Tl2AuI3Br2 in #2 by LDA (remark: doubtful: the gap is so narrow that the bands may be inverted) -> directional harmonic mean hole mass ⟨1/mh*⟩⁻¹ 0.210 m0
La2Zr2O7 in Fd-3m, +1% biaxial strain in the (001) plane by PBEsol -> directional harmonic mean hole mass ⟨1/mh*⟩⁻¹ 0.808 m0, strain-induced change in total energy 2.589 meV per atom, half-trace of the in-plane stress tensor (compression negative) 2.921 GPa
KInBr3 in #146, cell parameters taken from KInCl3 by r²SCAN+D3(BJ) -> directional harmonic mean hole mass ⟨1/mh*⟩⁻¹ 0.996 m0
C6H8N2O2 in #14, +2.4% equibiaxial strain in (001), other strain components zero by r²SCAN+D4 -> directional harmonic mean hole mass ⟨1/mh*⟩⁻¹ 3.177 m0